Computed values

With r²SCAN+rVV10, harmonic, we obtain for Zr2TeI2 in P63/mmc, hexagonal a lowest Γ-point optical phonon frequency (r2SCAN, negative if imaginary) of 14 cm⁻¹, a highest optical phonon frequency at the Gamma point calculated with r2SCAN without LO/TO splitting of 219 cm⁻¹, a r2SCAN frequency of the softest cell-doubling mode (imaginary shown as negative) of 10 cm⁻¹, a softest unstable phonon frequency calculated with the r2SCAN functional (negative, or 0 if there is none) of 0 cm⁻¹, a max. phonon freq. (r2SCAN) of 220 cm⁻¹ and a r²SCAN mean phonon frequency of 139 cm⁻¹.
With r²SCAN, harmonic, we obtain for TiAl2Ge in I4/mmm, tetragonal a lowest Γ-point optical phonon frequency (r2SCAN, negative if imaginary) of 146 cm⁻¹, a highest optical phonon frequency at the Gamma point calculated with r2SCAN without LO/TO splitting of 372 cm⁻¹, a r2SCAN frequency of the softest cell-doubling mode (imaginary shown as negative) of 108 cm⁻¹, a softest unstable phonon frequency calculated with the r2SCAN functional (negative, or 0 if there is none) of 0 cm⁻¹, a max. phonon freq. (r2SCAN) of 411 cm⁻¹ and a r²SCAN mean phonon frequency of 230 cm⁻¹.
Calculations on LaInSb in P4/nmm, tetragonal with r²SCAN+rVV10, harmonic yield a lowest Γ-point optical phonon frequency (r2SCAN, negative if imaginary) of 15 cm⁻¹, a highest optical phonon frequency at the Gamma point calculated with r2SCAN without LO/TO splitting of 165 cm⁻¹, a r2SCAN frequency of the softest cell-doubling mode (imaginary shown as negative) of -6 cm⁻¹ and a max. phonon freq. (r2SCAN) of 166 cm⁻¹.
Calculations on Lu2IrO6 in P42/mnm with r²SCAN, harmonic yield a lowest Γ-point optical phonon frequency (r2SCAN, negative if imaginary) of 60 cm⁻¹, a highest optical phonon frequency at the Gamma point calculated with r2SCAN without LO/TO splitting of 761 cm⁻¹, a r2SCAN frequency of the softest cell-doubling mode (imaginary shown as negative) of 24 cm⁻¹, a softest unstable phonon frequency calculated with the r2SCAN functional (negative, or 0 if there is none) of 0 cm⁻¹, a max. phonon freq. (r2SCAN) of 771 cm⁻¹ and a r²SCAN mean phonon frequency of 339 cm⁻¹.
With r²SCAN, harmonic, we obtain for Ba4Ge3O10 in C2/c a lowest Γ-point optical phonon frequency (r2SCAN, negative if imaginary) of 30 cm⁻¹, a highest optical phonon frequency at the Gamma point calculated with r2SCAN without LO/TO splitting of 775 cm⁻¹, a r2SCAN frequency of the softest cell-doubling mode (imaginary shown as negative) of 16 cm⁻¹, a softest unstable phonon frequency calculated with the r2SCAN functional (negative, or 0 if there is none) of 0 cm⁻¹, a max. phonon freq. (r2SCAN) of 804 cm⁻¹ and a r²SCAN mean phonon frequency of 315 cm⁻¹.
Calculations on MgAl28O42 in P3 with r²SCAN, harmonic yield a lowest Γ-point optical phonon frequency (r2SCAN, negative if imaginary) of 49 cm⁻¹, a highest optical phonon frequency at the Gamma point calculated with r2SCAN without LO/TO splitting of 870 cm⁻¹, a r2SCAN frequency of the softest cell-doubling mode (imaginary shown as negative) of 24 cm⁻¹, a softest unstable phonon frequency calculated with the r2SCAN functional (negative, or 0 if there is none) of 0 cm⁻¹, a max. phonon freq. (r2SCAN) of 898 cm⁻¹ and a r²SCAN mean phonon frequency of 491 cm⁻¹.
With r²SCAN, harmonic, we obtain for CsSc2Zr2N5 in R-3m, rhombohedral a lowest Γ-point optical phonon frequency (r2SCAN, negative if imaginary) of 50 cm⁻¹, a highest optical phonon frequency at the Gamma point calculated with r2SCAN without LO/TO splitting of 631 cm⁻¹, a r2SCAN frequency of the softest cell-doubling mode (imaginary shown as negative) of 30 cm⁻¹, a softest unstable phonon frequency calculated with the r2SCAN functional (negative, or 0 if there is none) of 0 cm⁻¹, a max. phonon freq. (r2SCAN) of 653 cm⁻¹ and a r²SCAN mean phonon frequency of 337 cm⁻¹.
Calculations on CrPaO5 in P21/c, monoclinic with harmonic phonons (r²SCAN, with PBEsol+U's Born charges) yield a lowest Γ-point optical phonon frequency (r2SCAN, negative if imaginary) of 51 cm⁻¹, a highest optical phonon frequency at the Gamma point calculated with r2SCAN without LO/TO splitting of 1065 cm⁻¹, a r2SCAN frequency of the softest cell-doubling mode (imaginary shown as negative) of 32 cm⁻¹, a softest unstable phonon frequency calculated with the r2SCAN functional (negative, or 0 if there is none) of 0 cm⁻¹, a max. phonon freq. (r2SCAN) of 1104 cm⁻¹ and a r²SCAN mean phonon frequency of 370 cm⁻¹.
With r²SCAN, harmonic, we obtain for Y2Hf3N6 in C2/m, monoclinic a lowest Γ-point optical phonon frequency (r2SCAN, negative if imaginary) of 54 cm⁻¹, a highest optical phonon frequency at the Gamma point calculated with r2SCAN without LO/TO splitting of 655 cm⁻¹, a r2SCAN frequency of the softest cell-doubling mode (imaginary shown as negative) of 27 cm⁻¹, a softest unstable phonon frequency calculated with the r2SCAN functional (negative, or 0 if there is none) of 0 cm⁻¹, a max. phonon freq. (r2SCAN) of 662 cm⁻¹ and a r²SCAN mean phonon frequency of 337 cm⁻¹.
Calculations on Ba2LuZrHO5 in Pmma, orthorhombic with r²SCAN, harmonic yield a lowest Γ-point optical phonon frequency (r2SCAN, negative if imaginary) of 43 cm⁻¹, a highest optical phonon frequency at the Gamma point calculated with r2SCAN without LO/TO splitting of 1635 cm⁻¹, a r2SCAN frequency of the softest cell-doubling mode (imaginary shown as negative) of 48 cm⁻¹, a softest unstable phonon frequency calculated with the r2SCAN functional (negative, or 0 if there is none) of 0 cm⁻¹, a max. phonon freq. (r2SCAN) of 1635 cm⁻¹ and a r²SCAN mean phonon frequency of 324 cm⁻¹.
With r²SCAN, harmonic, we obtain for Li2MgHfO4 in P-4m2 a lowest Γ-point optical phonon frequency (r2SCAN, negative if imaginary) of 87 cm⁻¹, a highest optical phonon frequency at the Gamma point calculated with r2SCAN without LO/TO splitting of 694 cm⁻¹, a r2SCAN frequency of the softest cell-doubling mode (imaginary shown as negative) of 61 cm⁻¹, a softest unstable phonon frequency calculated with the r2SCAN functional (negative, or 0 if there is none) of 0 cm⁻¹, a max. phonon freq. (r2SCAN) of 804 cm⁻¹ and a r²SCAN mean phonon frequency of 365 cm⁻¹.
Calculations on Na6O(CO3)2 in R-3 with r²SCAN, harmonic yield a lowest Γ-point optical phonon frequency (r2SCAN, negative if imaginary) of 80 cm⁻¹, a highest optical phonon frequency at the Gamma point calculated with r2SCAN without LO/TO splitting of 1416 cm⁻¹, a r2SCAN frequency of the softest cell-doubling mode (imaginary shown as negative) of 8 cm⁻¹, a softest unstable phonon frequency calculated with the r2SCAN functional (negative, or 0 if there is none) of 0 cm⁻¹, a max. phonon freq. (r2SCAN) of 1481 cm⁻¹ and a r²SCAN mean phonon frequency of 418 cm⁻¹.